IrRuLaBa₃O₉ (space group P6₃mc, no. 186) by r2SCAN -> V_zz(Ir) 40.8 ×10²¹ V/m², η_Q(Ir) 0.06, absolute value of eQV_zz/h at the iridium nucleus 805 MHz, position of the highest-frequency peak in the iridium NQR spectrum 403 MHz
Ga₄Se₃S (space group P6₃mc, no. 186) by HSE06+SOC -> S_a (undoped, 900 K) -808 μV K⁻¹
Na₂GeOsO₆ (space group P1, no. 1) by r2SCAN -> V_zz(Os) -21.1 ×10²¹ V/m², η_Q(Os) 0.41
Ir₃ErB₂ (space group P6/mmm, no. 191), hole transport by HSE06 -> Seebeck coefficient S at T = 300 K and doping concentration 1e+18 cm⁻³ -4 μV K⁻¹, Seebeck coefficient S at T = 300 K and doping concentration 1e+19 cm⁻³ -4 μV K⁻¹, Seebeck coefficient S at T = 300 K and doping concentration 1e+20 cm⁻³ -4 μV K⁻¹, Seebeck coefficient S at T = 300 K and doping concentration 1e+21 cm⁻³ -4 μV K⁻¹
NbLaBa₂O₆ (space group C2/m, no. 12), La_Ba center, in the growth that favours it most by r2SCAN with HSE06 band edges (remark: further charges may be stable) -> formation energy with the Fermi level at midgap -0.75 eV
GaZn₂AgTe₄ (space group I4̄2m, no. 121) by r2SCAN+rVV10 and r2SCAN -> effective mass of the hole polaron 0.49 mₑ
CdCu₂GeSe₂S₂ (space group Fmm2, no. 42) by r2SCAN -> single-axis rms displacement u_rms (Cu, 0 K) 0.054 Å, single-axis rms displacement u_rms (Cd, 0 K) 0.046 Å, single-axis rms displacement u_rms (Ge, 0 K) 0.041 Å, single-axis rms displacement u_rms (Se, 0 K) 0.043 Å, single-axis rms displacement u_rms (S, 0 K) 0.051 Å
TlLi₅O₄ (space group P4₂/nmc, no. 137), Tl_Li center, site 8f at 0.12 0.88 0.25, in the growth that favours it most by r2SCAN with HSE06 band edges (remark: further charges may be stable) -> formation energy at the VBM for charge state +1 -0.69 eV
MnPbRb₂Cl₆ (space group Fm3̄m, no. 225) by r2SCAN+SOC -> MCA constant -0.012 MJ/m³, MAE -0.022 meV per magnetic atom
Lu₂CaO₄ (space group Fd3̄m, no. 227) by GW (G₀W₀@r2SCAN) -> calculated smallest direct gap 6.31 eV, calculated band gap with SOC 6.01 eV, calculated direct band gap with SOC 6.01 eV
TiCoPdZn (space group P4mm) by r2SCAN -> magnon stiffness 1040 meV Å², micromagnetic exchange constant 7.8 pJ/m
PbSe (110) covered by Si₃Ge (112) [diamond structure (110)] by r2SCAN+rVV10 with HSE06 band edges (remark: this method missed its lab check) -> conduction band lineup (Si₃Ge measured from PbSe) 0.91 eV